crystal & symmetry & system & functional & remark & substitution energy [eV] \\
\hline
ScPt6Al & P4/mmm & Ga substituting for Pt (next to 4 Al and 8 Pt), 1 in 24 & r2SCAN & - & -1.04 \\
orthorhombic GaSBr & No. 31 & Pb_Ga, 1 out of 8 & MS0 & doubtful: it includes the strain energy of another functional's geometry & 1.83 \\
cubic SrSc2O4 (strontium scandate) & No. 227 & Sn_Sc, 1 out of 8 & r2SCAN & - & 6.75 \\
hexagonal YIr3B2 & No. 191 & S_B, 1 out of 12 & OFR2 & - & 1.29 \\
L12 Pt3In & Pm-3m & Bi substituting for In, 1 in 8 & optB88-vdW & doubtful: it includes the strain energy of another functional's geometry & 1.01 \\
Bi$_2$Ge$_3$O$_9$ & P6$_3$/m, hexagonal & iridium substituting for bismuth, 1 in every 4 substituted & r2SCAN+rVV10 & - & 4.82 \\
MoAl5 & C2/c & Sb substituting for Mo, 1 in 6 & r2SCAN & - & 4.71 \\
Pd5InSe & P4/mmm & Sn substituting for In, 1 in 4 & optB86b-vdW & doubtful: it includes the strain energy of another functional's geometry & -0.02 \\
HfTaSnSe6 & P3m1 & Nb substituting for Ta, 1 in 4 & BEEF-vdW & doubtful: it includes the strain energy of another functional's geometry & -0.19 \\
NiAs-type titanium monoselenide & No. 194 & Cd_Ti, 1 out of 18 & HSE06 & - & 2.95 \\
cubic BNbO4 & No. 216 & F_O, 1 out of 16 & PBEsol & - & 1.63 \\
2H-niobium diselenide & No. 194 & Pt_Nb, 1 out of 8 & rVV10 & - & 1.73 \\
L12 Pt3Sn & - & Cd_Sn, 1 out of 8 & r2SCAN+SOC & - & 0.20 \\
Ba4SeTe3 & Cmmm & Sb substituting for Se, 1 in 4 & HSE06 & doubtful: it includes the strain energy of another functional's geometry & 3.14 \\
tetragonal Sr2MnS2F2 & No. 115 & In_Mn, 1 out of 4 & r2SCAN+rVV10 & - & 1.97 \\
orthorhombic Sr2Mn2O5 & No. 55 & Ti_Mn, 1 out of 8 & r2SCAN+rVV10 & not the ground state & -3.32 \\
trigonal HfNi3Zn2 & No. 164 & Cd_Zn (next to 3 Hf, 8 Ni and 3 Zn), 1 out of 12 & LDA & doubtful: it includes the strain energy of another functional's geometry & 0.83 \\
SnTiO3 & P-1 & Ga substituting for Sn, 1 in 6 & r2SCAN+rVV10 & - & 0.70 \\
monoclinic Zr6N & No. 12 & C_N, 1 out of 4 & r2SCAN & - & 2.22 \\
tetragonal Ta2Co & No. 140 & Sb_Ta, 1 out of 16 & r2SCAN & - & 0.63 \\
zinc gallate spinel & - & Se_Ga, 1 out of 8 & MACE-MPA-0 (machine-learned potential) & - & 4.75 \\
trigonal Sc3N2 & No. 164 & P_N, 1 out of 14 & r2SCAN-L & doubtful: it includes the strain energy of another functional's geometry & 2.49 \\
chalcopyrite silver aluminum telluride & - & Li_Al, 1 out of 8 & r2SCAN+rVV10 & - & 0.89 \\
monoclinic Sn3Ge4Si5 & No. 6 & C_Ge (next to 2 Ge and 2 Si), 1 out of 8 & HSE06 & - & 3.20 \\
Mo2Ga2C & P63/mmc & Pd substituting for Mo, 1 in 16 & HSE06 & - & 0.49 \\
A15 Mo3Ge & - & Mg_Ge, 1 out of 8 & PET-OMAD-S (machine-learned potential) & - & 1.56 \\
monoclinic MgGa2Se2Te2 & No. 5 & In_Mg, 1 out of 5 & LDA & doubtful: it includes the strain energy of another functional's geometry & 1.93 \\
triclinic Ba3Zn3Ga & No. 2 & Sr_Ba (7-fold site), 1 out of 12 & PBEsol & - & -0.04 \\
rhombohedral CdInSbSe & No. 160 & Al_Cd, 1 out of 7 & mBEEF & doubtful: it includes the strain energy of another functional's geometry & 0.47 \\
tetragonal AgCuZnGeTe4 & No. 82 & Cd_Zn, 1 out of 5 & r2SCAN & - & -0.07 \\
trigonal HfSTe & No. 164 & I_Te, 1 out of 8 & LDA & doubtful: it includes the strain energy of another functional's geometry & -0.57 \\
FePt2Ni & P4/mmm & In substituting for Fe, 1 in 8 & HSE06 & - & -0.13 \\